Calculated properties

bare GaAs(110) with an in-plane strain of −1.5%, reaction PH3(g) → PH2* + H* (dissociative adsorption; PH2 goes to the Ga atom and H to the As atom) at two bonded surface atoms (bare Ga and bare As), 1.31 nm² supercell / r2SCAN+rVV10 / Bader charge of the reacting As atom at the transition state: -0.61 e / Bader charge of the reacting Ga atom at the transition state: 0.76 e / Bader charge of the reacting P atom at the transition state: 0.81 e / Bader charge of the reacting H atom at the transition state: 0.02 e